(001)-oriented SrRuO3/P4mm-PbTiO3/SrRuO3 heterostructure with RuO2-terminated electrodes under short-circuit boundary conditions, 17 cation planes thick, ending in PbO, cubic perovskite SrRuO3 strained to fit the film, abrupt single-domain model, with La in place of all the outermost cations at its top interface, polarized away from the top interface, at the interface that the polarization points toward
functional: r2SCAN+rVV10
remark: not checked against measurements
N_contacts/A for Pb(film)–Ru(electrode): 26.6 per nm²
minimum d(Pb–Ru) across the interface (film Pb, electrode Ru): 3.26 Å
mean separation of film Pb and electrode Ru atoms in contact across the interface: 3.26 Å
N_contacts/A for Pb(film)–Sr(electrode): 6.6 per nm²
minimum d(Pb–Sr) across the interface (film Pb, electrode Sr): 3.86 Å
mean separation of film Pb and electrode Sr atoms in contact across the interface: 3.86 Å